DFT results

We ran DFT (r2SCAN) on Cr in solid solution in dinickel silicide (Pnma) (rich limits set by the pure elements or spontaneous vacancies, ignoring other compounds) (remark: this method missed its lab check) and found that its Q (V_Ni mechanism, equilibrium, Ni-rich, from the most stable site) is 3.07 eV and its equilibrium activation energy for diffusion by the Ni vacancy mechanism, relative to its most stable site (Si-rich limit) is 1.83 eV.